An O atom (bonded to S, and to Hf of the surface) of intact adsorbed SO2 on amorphous HfO2 with 6.7 OH per nm² (coverage 0.84 per nm²) was studied in HSE06 ΔSCF on r²SCAN+rVV10 geometries (remark: its lab check passed, but had no case like this; one small patch, and a learned potential made the glass), where its O 1s BE (vs. E$_{vac}$ of the adsorbate-free surface, one-point calibration to experiment) equals 535.65 eV and its O 1s binding energy shift relative to the substrate peak equals 1.30 eV.

Within PBEsol ΔSCF on r²SCAN+rVV10 geometries, a surface O atom (bonded to Si, and to Zn of the adsorbate; 0.4 Å below the adsorbate-free surface's top heavy atom; one of 2 alike) beside the adsorbed product of the step O-H* + O-Zn(OH)* → (O)2Zn* + H2O (earlier: ZnMe2 binds at O-H and loses Me as CH4, then H2O replaces the grafted group's Me with OH, releasing CH4) on amorphous SiO$_{2}$ surface at a coverage of 4.1 OH per nm² (θ = 0.69 nm⁻²) (remark: its lab check passed, but had no case like this; one small patch, and a learned potential made the glass; the surface is metastable, as it has a lower form; the product may have lower forms) is found to have an O 1s BE (vs. E$_{vac}$ of the adsorbate-free surface, one-point calibration to experiment) of 536.99 eV and an O 1s binding energy shift relative to the substrate peak of -1.17 eV.

A surface O atom (bonded to H and Zr, and to C of the adsorbate; 0.8 Å above the adsorbate-free surface's top heavy atom) beside intact adsorbed butanal on hydroxylated monoclinic ZrO2(-111), with 4.5 bridging OH per nm² (coverage 0.75 per nm²) was studied in r²SCAN ΔSCF on r²SCAN+rVV10 geometries (remark: its lab check passed, but had no case like this; a bond of the surface opens), where its O 1s BE (vs. E$_{vac}$ of the adsorbate-free surface, one-point calibration to experiment) equals 537.62 eV, its O 1s binding energy shift relative to the substrate peak equals 2.96 eV, its initial-state contribution to the O 1s core-level shift relative to the substrate peak equals 1.70 eV and its final-state term of ΔE$_{B}$(O 1s) relative to the substrate peak equals 1.26 eV.